Simulation summary

1. CoSi2VZr (space group I-4m2, #119): PET-OMat-S (machine-learned potential) heat of formation -0.57 eV atom⁻¹
2. beta-MoSi2, substitutional Sn impurity at the Mo site, 1/9 substitution: revTPSS (remark: doubtful: it includes the strain energy of another functional's geometry) substitution energy E_sub 6.47 eV
3. chalcopyrite BeN2Si, (110) facet, 8.6-Å-thick slab: RPBE EA 3.35 eV
4. Mn2Zr Laves phase: r²SCAN net magnetic moment μ 0.70 μB/atom
5. In2Sb4Se6Te3, 2D form: GGA-PBE EA 4.87 eV
6. O2Ti (space group Pnma, #62), (010) facet, 3.8-Å-thick slab: GGA-PBE calculated energy band gap 3.59 eV; vs measured: bulk O2Ti (phase not stated): band gap 3.2 eV (pure)
7. CuAuSn, (001) film, about 13 Å thick ({001} on the underlying tetragonal axes): PW91 E_vac − E_F 4.53 eV
8. Hf2NbN3 (space group Immm), neutral Hf vacancy, 30-atom cell: GGA-PBEsol average outward movement of the atoms coordinating the defect site 0.077 Å, maximum displacement of a host atom from its unrelaxed position 0.138 Å
9. fluorite-type Al2Au, substitutional Zn impurity at the Au site, 1/16 substitution: LDA (remark: doubtful) mean density of states in a window of roughly ±0.4 eV centred on E_F 0.321 states/eV per atom
10. AlMnNiPd (space group P4mm, #99): WC calculated energy band gap 0.00 eV
11. CdMgO3Zn (space group P3m1, #156), (11-20) facet, 6.3-Å-thick slab: GGA-PBE EA 4.17 eV
12. diamond cubic Si (space group Fd-3m, #227), (110) facet, H-capped slab of thickness 3.8 Å: GGA-PBEsol EA 3.04 eV
13. CNZr2 (space group R-3m, #166), substitutional Cl impurity at the C site, 1/8 substitution: r²SCAN substitution energy E_sub 1.23 eV
14. CsBr (space group I4/mmm), S substituting for Br, under -1.5% of biaxial strain in the (001) plane, 1 in 16: GGA-PBE length of lattice vector a 5.145 Å, c 7.423 Å, average nearest-neighbor distance at the 6-coordinate dopant site 3.627 Å, relative change in volume per atom -0.123 %
15. MoReS2Te2 (space group Imm2, #44), substitutional P impurity at the S site (next to 1 Mo and 2 Re), 25% P doping: r²SCAN length of lattice vector a 7.051 Å, b-axis lattice constant 7.318 Å, c 10.32 Å, average nearest-neighbor distance at the 3-coordinate dopant site 2.364 Å, relative change in volume per atom 0.010 %
16. beta-Co, (001) facet, 5.2-Å-thick slab: PW91 calculated energy band gap 0.00 eV; vs measured: bulk Co (A1, Fm-3m): band gap 0 eV (metallic, no gap)